- a-ZrO2, reaction Zr-O + HBr → Zr-Br + H-O of one molecule with one Zr-O bond, one scissile bond of 1.94 Å selected for a low-lying transition state, with 6 O around the target Zr and 2 Zr around the leaving O, whose other bond is at 150° to it: r2SCAN+rVV10 (remark: this method missed its lab check on reaction energies; a learned potential made the glass; other bonds change too; the search is unsure in glasses with a metal; the molecule falls apart with no barrier; the attacked bond doesn't fully break) free energy of reaction (each gas at 1 bar, 25 °C) 0.24 eV, free energy of reaction (each gas at 1 bar, 400 °C) 0.86 eV, free energy of reaction (each gas at 1 bar, 900 °C) 1.68 eV